DFT results

## HfSnSe2S2, nanosheet, -0.8% in-plane uniaxial strain perpendicular to the shortest lattice vector
PBE results
energy relative to the unstrained structure: 0.449 meV per atom
uniaxial stress (tension positive): -0.409 N/m

## orthorhombic BaI2 (Pnma), +4.5% biaxial strain in the (001) plane
MACE-MPA-0 (machine-learned potential) results
energy relative to the unstrained structure: 13.35 meV per atom
half-trace of the in-plane stress tensor (compression negative): 0.977 GPa